Crystal; Symmetry; Case; Method; Result
TaTiSi2As2; P4mm; -; PBEsol; "lowest q = 0 optical phonon frequency ν_opt (minus sign if imaginary) 115.2 cm-1; ab-plane electron-phonon resistivity at 300 K 16.59 μΩ·cm; c-axis electron-phonon resistivity at 300 K 71.37 μΩ·cm; dimensionless electron–phonon coupling λel-ph 0.298; electronic mean free path ℓ at 300 K 10.51 nm"
AlNbO4; Cmmm, No. 65; -3% uniaxial strain along [100]; HSE06+BSE; electron–hole binding energy of the lowest direct excitonic state 0.583 eV
Cd2HgS3; P6_3mc, No. 186; -; r²SCAN+rVV10; computed direct band gap 0.812 eV
K2CdSnS4; I-4, No. 82; at 1 GPa; LDA; volume 25 Å^3/atom
PbSi4C5; Imm2, No. 44; -; r²SCAN; "ρ_calc 5.434 g/cm^3; nearest-neighbor distance averaged over all atoms 1.912 Å; lattice parameter a 3.186 Å; unit cell dimension b 16.07 Å; lattice parameter c 4.533 Å; average distance from the Pb site to its 4 nearest neighbors 2.218 Å"
Pt8Cu; I4/mmm, No. 139; -; PET-OMat-S (machine-learned potential); compression modulus 229 GPa
BaPdF6; Fm-3m, No. 225; -; LDA; hole effective mass (harmonic mean over directions) 7.309 m_e
CuSiAsS; R3m; -; PBEsol; "lowest q = 0 optical phonon frequency ν_opt (minus sign if imaginary) 70.96 cm-1; basal-plane (⊥ c) lattice thermal conductivity at T = 300 K 19.21 W/(m·K)"